Compound, Symmetry, Case, Method, Remark, Result
Bi₂AsTe, R3̄m, "neutral He in an interstitial position, supercell size: 32 atoms, reference: pure elements", PET-OMat-S (machine-learned potential), -, energy of formation 0.71 eV
LaPd₂GeSb, P4/nmm, -, HSE12, -, computed energy band gap 0.00 eV
Si, P222₁, "neutral H in an interstitial position, 72-site supercell", HSE06, -, largest displacement magnitude among host-lattice atoms 0.344 Å
Ir, -, "(0001)-oriented film, thickness ~13 Å, Ru replacing the outermost Ir atoms", WC, -, computed energy band gap 0.00 eV
V3B2, P4/mbm, "Zn substituting for V (12-fold site), 1 in 18", r²SCAN, -, a 5.699 Å; cell length c 3.012 Å; mean distance between the dopant and its 12 nearest neighbours 2.516 Å; relative variation of the volume per atom 0.084 %
CdZnSi₂As₄, I4̄, -, r²SCAN, -, harmonic mean of the directional hole effective masses 0.202 mₑ; shear modulus (VRH average) 40.78 GPa; VRH-averaged elastic modulus E 102.9 GPa; elastic constant C11 111.7 GPa; elastic constant C12 50.47 GPa; elastic constant C13 55.26 GPa
PdNiSn, P21/m, "(100) surface, 7.7 Å film", PBEsol, -, surface energy 1.48 J m⁻²
In₂Ga₄BP₇, Cm, "substitutional Si impurity at the In site (site 2 of 2), substitution level 1/4", LDA, doubtful: it includes the strain energy of another functional's geometry, substitution energy 0.46 eV